- bare w-ZnO(10-10), surface Zn atom (bonded to 3 O, and to Cl of the adsorbate; 0.1 Å above the adsorbate-free surface's top heavy atom) beside reacted SiMe3Cl (split into C3H9Si (on O) and Cl (on Zn)), coverage 0.75 × 10¹⁴ cm⁻²: r2SCAN ΔSCF on r2SCAN+rVV10 geometries (remark: its lab check passed, but had no case like this; its calibration, in a metal, may not carry over; other products may be lower) core-level Zn 2p3/2 binding energy (from the vacuum level of the adsorbate-free surface, calibrated to one measured line) 1027.13 eV